formula	system	functional	remark	defect level (+2/+1) above E_V of 4H-SiC [eV]
interstitial C near the interface of nitrided SiO2 on the polar faces of 4H-SiC	5.6 Å into the amorphous SiO2 from interface 1, the Si face, (0001), of 4H-SiC against nitrided SiO2, bonded to 1 O + 1 Si at charge +2, bonded to 1 O + 2 Si at charge -1	r²SCAN	one site in one model; one charge is only metastable; includes a wider rearrangement of the stack; not converged with the cell's size; the same calculation in HSE06 missed its lab check	-1.26